First-principles data

Hg4Se3S (P-43m) by DFT (LDA) -> energy of mixing from HgSe and HgS in the F-43m structure 3.535 meV/atom